DFT results

CaLa2Pt2PdSn3 (space group Amm2, orthorhombic), (010) slab, film thickness 13.1 Å
functional: PBEsol
calculated E_gap: 0.00 eV

K2TlBr3 (space group Immm, orthorhombic), (001) slab, film thickness 13.9 Å
functional: HSE06
ionisation energy: 5.57 eV

KSrBrI2 (space group Cmcm, orthorhombic), neutral potassium on the strontium site (K_Sr), supercell size: 30 atoms
functional: r²SCAN+rVV10
net μ_spin per cell: 1 μ_B
maximum spin magnetic moment on a single atom: 0.176 μ_B

Zr3NbO (space group R-3m, rhombohedral)
functional: HSE06
electronic DOS in a window of about ±0.4 eV centered on the Fermi energy: 0.527 states/eV per atom